DFT results

With r2SCAN+rVV10, we obtain for a P42/mnm IrO2(100)/Fm-3m CaO(100) stack (remark: this method failed a lab check: work of separation) a work of separation (WoS) of 0.649 J m-2.

Calculations on an I4/mmm Ba3In2O6(001)/Fm-3m PbS(100) stack with r2SCAN+rVV10 yield a work of separation (WoS) of 1.01 J m-2, a shortest interatomic distance across the interface of 2.57 angstrom and an interfacial dipole of -1.72 eV.